Simulation summary

hafnia (HfO₂) (#29), Al–F defect pair (Al_{Hf}–F_{O}), charge +1, spin 1/2, on the O site with 3 Hf at a mean 2.10 Å, about C1 symmetry, nucleus: Hf with 7 O at 2.08 to 2.24 Å, 3.6 Å from the atom with the most spin / DFT-HSE06 (remark: a lower, rearranged state exists; the electron may be partly the host's own; the isotropic part lacks core polarization) / ¹⁷⁷Hf A-tensor eigenvalue of smallest magnitude -8.66 MHz / hafnium-177 hyperfine interaction tensor eigenvalue with the middle absolute value -9.30 MHz / principal component of A(¹⁷⁷Hf) with the largest absolute value -9.72 MHz